Computed values

compound & system & method & remark & result \\
\hline
a free-standing (111) film of 5 cation layers cut from polar orthorhombic (Pca21) HfO2 & polar axis c, with 1 × (O replaced by 2 F) on each face per 45 Å² cell & r2SCAN on r2SCAN+rVV10 geometries & not checked against measurements & energy of the crystal that it was cut from relative to the bulk monoclinic (P21/c) phase 61.7 meV per cation; vacuum level at the polarization's positive face minus that at its negative face -2.34 eV \\
unsupported 8-cation-layer (110) slab cleaved from ferroelectric o-Hf$_{0.5}$Zr$_{0.5}$O$_{2}$ (Pca21) & polarization along c, alternating Hf and Zr planes, 3 O per 37 Å² cell on each surface replaced by 2 F each & LDA on r2SCAN+rVV10 geometries & not checked against measurements & energy of the crystal that it was cut from relative to the bulk monoclinic (P21/c) phase 43.9 meV per cation \\
a free-standing (001) film of 6 cation layers cut from polar orthorhombic (Pca21) ZrO2 & polar axis c, with 2 HF taken up on each face per 27 Å² cell, faces named by its polarization as cut & PBEsol on r2SCAN+rVV10 geometries & not checked against measurements & energy of the crystal that it was cut from relative to the bulk monoclinic (P21/c) phase 52.3 meV per cation \\